formula, case, method, remark, result
gas-phase reaction CH3NCHC(CH2)OH → CH2NCHC(CH2)OH + H, -, r²SCAN-D4//PBE0-D3(BJ), not checked against measurements, 298 K enthalpy of reaction 323.4 kJ mol⁻¹
the gas-phase reaction Al(C2H5)2I → Al(C2H5)(CH2)I + CH3, -, CCSD(T)//PBE0-D3(BJ), not checked against measurements, 298 K enthalpy of reaction 340.9 kJ mol⁻¹
gas-phase reaction Rh(Me-amd)(CO)2 → Rh(CO)2 + Me-amd, "Me-amd: N,N'-dimethylacetamidinate", RPBE//PBE0-D3(BJ), not checked against measurements, 298 K enthalpy of reaction 310.7 kJ mol⁻¹
gas-phase reaction HfI4 → HfI3 + I, -, ωB97M-V//PBE0-D3(BJ), not checked against measurements, 298 K enthalpy of reaction 336.5 kJ mol⁻¹
the gas-phase abstraction CuI + H → Cu + HI, -, PBE0-D3(BJ)//ωB97X-D3(BJ), the same calculation in ωB97M-V missed its lab check on transition metals' reaction enthalpies, H(products) − H(reactants) at 298 K -24.4 kJ mol⁻¹
gas-phase reaction Si(NHMe)(NMe2)3 → SiH(NMe2)3 + HN=CH2, -, CCSD(T)//PBE0-D3(BJ), not checked against measurements, "molar enthalpy of reaction, Δ_rH_m, at 298 K 171.4 kJ mol⁻¹"
gas-phase reaction Al(hfac)(CH3)2 → Al(hfac)(CH3) + CH3, hfac: hexafluoroacetylacetonate, r²SCAN-D4//PBE0-D3(BJ), not checked against measurements, 298 K enthalpy of reaction 236.4 kJ mol⁻¹
gas-phase reaction Rh(MeCp)(chd) → Rh(cyclo[CH2CHCHCHCHCH])(MeCp) + H, "chd: 1,3-cyclohexadiene", CCSD(T)//PBE0-D3(BJ), not checked against measurements, 298 K enthalpy of reaction 352.8 kJ mol⁻¹
gas-phase ligand exchange between WF6 and AlI3 to form WF5I and AlFI2, -, ωB97M-V//ωB97X-D3(BJ), not checked against measurements, H(products) − H(reactants) at 298 K 33.1 kJ mol⁻¹; molar Gibbs energy change on reaction at 100 °C and a pressure of 1 bar 22.5 kJ mol⁻¹; molar Gibbs energy change on reaction at 200 °C and a pressure of 1 bar 19.6 kJ mol⁻¹; molar Gibbs energy change on reaction at 300 °C and a pressure of 1 bar 16.6 kJ mol⁻¹; molar Gibbs energy change on reaction at 400 °C and a pressure of 1 bar 13.6 kJ mol⁻¹
gas-phase reaction W(CH3)6 → W(CH2)(CH3)4 + CH4, -, ωB97M(2)//PBE0-D3(BJ), "not checked against measurements; a species has a lower, rearranged form", 298 K enthalpy of reaction -14.2 kJ mol⁻¹
the gas-phase reaction GaH2(nPr) → GaH3 + propene, -, CCSD(T)//PBE0-D3(BJ), not checked against measurements, "molar enthalpy of reaction, Δ_rH_m, at 298 K 102.1 kJ mol⁻¹"
gas-phase reaction MoO2F2 → MoO2F + F, -, rev-vdW-DF2//PBE0-D3(BJ), -, 298 K enthalpy of reaction 587.5 kJ mol⁻¹
vapor-phase oxidative addition reaction between Ir(acac)(CO)2 and SiH2Cl2 yielding Ir(SiH2Cl)(acac)Cl(CO)2, acac: acetylacetonate, PW6B95-D3(BJ)//ωB97X-D3(BJ), the same calculation in ωB97M-V missed its lab check on transition metals' reaction enthalpies, H(products) − H(reactants) at 298 K 6.7 kJ mol⁻¹
gas-phase ligand exchange between TaF5 and Al(C2H5)3 to form Ta(C2H5)F4 and Al(C2H5)2F, -, PBE0-D3(BJ)//ωB97X-D3(BJ), not checked against measurements, H(products) − H(reactants) at 298 K -42.3 kJ mol⁻¹
gas-phase reaction Ga(OEt)3 → GaH(OEt)2 + MeCHO, -, CCSD(T)//PBE0-D3(BJ), not checked against measurements, "molar enthalpy of reaction, Δ_rH_m, at 298 K 106.3 kJ mol⁻¹"
gas-phase reaction Hf(MeCp)2Me(OMe) + NH3 → Hf(MeCp)2Me(NH2) + MeOH, -, ωB97M(2)//PBE0-D3(BJ), not checked against measurements, "molar enthalpy of reaction, Δ_rH_m, at 298 K 61.9 kJ mol⁻¹"